First-principles data

Calculations on the (010) surface of BaTeI (Immm) (13.0 Å film) with EV93 yield an ionization potential of 4.5 eV.

With WC, we obtain for the ordered Rb0.5Li0.5Cl(100) surface (P4/nmm) (d_slab = 9.4 Å) an ionization potential of 6.3 eV.

With HSE06 hybrid DFT, we obtain for the MgTi3O6(11-20) surface (R-3) (d_slab = 7.7 Å) an ionization potential of 4.6 eV.

Calculations on a nanosheet of ordered W0.2Mo0.8S0.8Se1.2 (Cm) (1 ML) with HSE12 (remark: doubtful) yield an ionization potential of 6.2 eV.

Calculations on the MgPb4S4Se(100) surface (C2/m) (d_slab = 11.8 Å) with HSE06 hybrid DFT yield an ionization potential of 4.7 eV.

Calculations on a neutral Cl vacancy in a sheet of TeAsCl (36-atom cell) with HSE06 hybrid DFT (remark: doubtful) yield an ionization potential of 5.8 eV.

Calculations on the Pb3Se2Te(110) surface (P2/m) (d_slab = 7.6 Å) with HSE06 hybrid DFT yield an ionization potential of 5.2 eV.

Calculations on the ordered Cs0.5Rb0.5BrF(100) surface (I4mm) (d_slab = 8.3 Å) with r²SCAN+SOC yield an ionization potential of 4.8 eV.